Simulation summary

compound	symmetry	method	result
Sc₃WZn₂	No. 123	LDA	density of states within about 0.4 eV of the Fermi energy 1.128 states/eV per atom
Hf₃Mg₃NiPd₅	No. 35	SOGGA	density of states within about 0.4 eV of the Fermi energy 0.582 states/eV per atom; alloy formation enthalpy from the P4/mmm parent compounds MgHfPd₂ and MgHfNi₂ 1.653 meV per atom